| formula | symmetry | functional | result |
|---|---|---|---|
| Tl3NiCl6 | P21/c | r2SCAN+U+rVV10 | Cl 3p-band center vs. E_F (occupied states) -2.68 eV |
| Rb₂PuZrTe₄ | P2/m | r2SCAN+rVV10 | Zr 4d-band center vs. E_F (occupied states) -2.83 eV; 5s orbital population per Te atom (occupied states) 1.7; Te 5s-band center vs. E_F (occupied states) -11.34 eV; 5p orbital population per Te atom (occupied states) 4.7; Te 5p-band center vs. E_F (occupied states) -2.98 eV |
| AuSnTe3 | P-1 | r2SCAN+rVV10 | Te 5s-band center vs. E_F (occupied states) -11.33 eV; 5p orbital population per Te atom (occupied states) 4.2; Te 5p-band center vs. E_F (occupied states) -2.89 eV |
| InTe₂ | C2/m | r2SCAN+rVV10 | Te 5p-band center vs. E_F (occupied states) -2.74 eV |